First-principles data

crystal & system & functional & remark & transition level above valence band of amorphous Al2O3 (+1/-1) [eV] \\
\hline
Si on Al's site near the interface of amorphous Al2O3 on amorphous SiO2 & 4.9 Å into the amorphous Al2O3 from interface 2, at a site bonded to 5 O & HISS & one site in one model; the glass itself may hold the carrier; includes a wider rearrangement of the stack; not converged with the cell's size; the same calculation in HSE06 missed its lab check & 5.58 \\